V₆RhCo (Pm3̄) by r²SCAN+rVV10 -> density of states N(E) averaged over approximately EF ± 0.4 eV 0.905 states/eV per atom